{"formula": "Si(OEt)4 adsorbed on bare RuAl(110)", "case": "coverage 1.00 per nm², reacted: split into SiC6H15O3 (on Al and Ru) and C2H5O (on Al and Ru), 1 Si-O bond opened", "xc": "vdW-DF2", "remark": "the same calculation in r2SCAN+rVV10 missed its lab check; other products may be lower", "reactive adsorption energy E_ads vs. gas-phase adsorbate (more negative = stronger binding) [eV]": -1.14}
{"formula": "Si", "case": "carbon-germanium pair (C_{i}–Ge_{Si}), charge +1, spin 1/2, about Cs symmetry, nucleus: Si with 1 C at 1.77 Å and 2 Si at 2.29 Å, 1.77 Å from the atom with the most spin", "xc": "HSE", "remark": "sensitive to the k-mesh; rough, as it's sensitive to the k-mesh; the isotropic part lacks core polarization", "weakest principal silicon-29 hyperfine coupling [MHz]": 39.7, "²⁹Si A-tensor principal component of second-largest magnitude [MHz]": 40.1, "²⁹Si principal hyperfine coupling constant of largest magnitude [MHz]": 40.6}
{"formula": "beta-Ga2O3", "sg": "C2/m", "case": "Zn on Ga's site, charge +1, spin 1, on the Ga site with 4 O at a mean 1.84 Å, about Cs symmetry, nucleus: Ga with 4 O at 1.81 to 1.91 Å, 1.91 Å from the atom with the most spin, mean of 2 alike", "xc": "HSE", "remark": "the isotropic part lacks core polarization", "⁶⁹Ga principal hyperfine coupling constant (smallest in magnitude) [MHz]": -31.1, "middle principal value of A(⁶⁹Ga) by magnitude [MHz]": -32.0, "gallium-69 hyperfine parameter along the principal axis of strongest coupling [MHz]": -32.8}
{"formula": "Magnéli phase Ti6O11", "sg": "P-1", "xc": "optB88-vdW//rev-vdW-DF2", "remark": "has imaginary modes; open d shells are described poorly without a U; only collinear orders in a small cell were searched", "total magnetic moment per formula unit [Bohr magnetons]": 0.82, "largest local moment [Bohr magnetons]": 0.26}
{"formula": "HfN", "sg": "Fm-3m, no. 225", "case": "random substitution of nitrogen by oxygen, 12.0 defects per 100 lattice sites, i.e. 24% of the N sublattice, static lattice, directionally averaged", "xc": "PBEsol + Kubo-Greenwood", "remark": "not checked against measurements", "residual electrical resistivity [μΩ·cm]": 23.1, "ratio of residual resistivity ρ0 to defect content [μΩ cm per % of sites]": 1.9}
{"formula": "a-SiO2 with 4.1 surface OH sites per nm²", "case": "band of the O-H stretch of hydrogen-bonded OH bonded to Si (one mode per cell) at the reacting site after the step O-H* + O-SiH3* → (O)2SiH2* + H2 (earlier: SiH3(NiPr2) binds at O-H and loses NiPr2 as HNiPr2), A_cell = 1.5 nm²", "xc": "rev-vdW-DF2", "remark": "such values missed their lab check in r2SCAN+rVV10; one small patch, and a learned potential made the glass; the product may have lower forms", "vibrational frequency in the harmonic approximation [cm⁻¹]": 3534}
{"formula": "monoclinic HfO2", "sg": "P21/c", "case": "Cr on Hf's site, charge 0, spin 1, about C1 symmetry, nucleus: Hf with 7 O at 2.03 to 2.24 Å, 3.09 Å from the atom with the most spin", "xc": "PBEsol on HSE06 geometries", "integrated spin magnetization in the atom's Voronoi volume [electrons]": 0.006}
{"formula": "wurtzite GaN with 4.17% Nd on the cation sublattice", "case": "zero pressure, single Ga46Nd2N48 SQS realization, uniform (no nucleation or domain walls) switching through the layered hexagonal structure", "xc": "r²SCAN", "remark": "the same calculation in r2SCAN+rVV10 missed its lab check; real films switch at far lower fields", "forward intrinsic coercive field (maximum-slope estimate from the switching path) [MV/cm]": 37.3, "Ec,int from the path's maximum slope, backward direction [MV/cm]": 37.4}
{"formula": "amorphous In-Ga mixed oxide with a molar In-to-Ga ratio of 1:2", "case": "Ga atom (bonded to 6 O at 1.86 to 2.20 Å), undefected host, quenched structure no. 1", "xc": "r²SCAN", "remark": "such values missed their lab check; a learned potential made the glass", "⁷¹Ga quadrupolar coupling constant C_Q [MHz]": 29.0, "quadrupolar asymmetry parameter ηQ": 0.13}
{"formula": "OH adsorbed on Mo(111)", "xc": "r²SCAN+rVV10//rev-vdW-DF2", "remark": "the same calculation in rev-vdW-DF2 missed its lab check", "formation energy with H2O(g) and H2(g) as reference states [eV]": -1.41}
{"formula": "gas-phase fragmentation of ZrClBr3⁺ to Cl⁺ and neutral ZrBr3", "xc": "ωB97M-V//ωB97X-D3(BJ)", "remark": "not checked against measurements", "energy of dissociation at 0 K [eV]": 7.40}
{"formula": "amorphous In-Ga mixed oxide with a molar In-to-Ga ratio of 3:1", "case": "O atom (bonded to 3 In; 2.58 Å from the defect) at interstitial H (charge -1; as H on metal; nearest metals In at 1.8 Å, In at 2.2 Å, In at 2.5 Å, In at 3.0 Å and In at 3.1 Å)", "xc": "LAK on r²SCAN geometries", "remark": "such values missed their lab check; a learned potential made the glass; usually not the lowest form at this charge", "NQCC C_Q for ¹⁷O [MHz]": 4.09}